Within HSE06+D3, C<sub>2</sub>H<sub>4</sub>N<sub>2</sub>Se<sub>2</sub> [No. 14] (0.5 GPa) is found to have a volume of 13 Å3/atom.

Within PBEsol, a sheet of PuCl<sub>3</sub> (remark: doubtful) is found to have a work function φ of 5.5 eV.